At the HSE06 level, the point defect Zn_Mg⁰ in ordered Mg0.25Cd0.5Zn0.25S (space group I-4) (supercell of 32 atoms) shows a theoretical largest energy gap near the Fermi level of 2.807 eV and a theoretical energy gap between occupied and unoccupied states of 2.807 eV.